First-principles data

## corundum (Al2O3), H_i–V_Al, charge -1, spin 1/2, about C1 symmetry, nucleus: Al with 6 O at 1.85 to 1.97 Å, 3.99 Å from the atom with the most spin
r2SCAN on HSE06 geometries results
²⁷Al quadrupolar coupling constant: 2.49 MHz
net spin within the atom's Voronoi cell: 0.006 electrons

## wurtzite AlN (space group P6_3mc), C_N center, charge +1, spin 1, about C1 symmetry, nucleus: Al with 3 N at 1.86 to 1.89 Å and 1 C at 1.97 Å, 1.97 Å from the atom with the most spin
DD-PBE0 on HSE06 geometries results
remark: the sign means little, as η is near 1
²⁷Al quadrupolar coupling constant: -3.19 MHz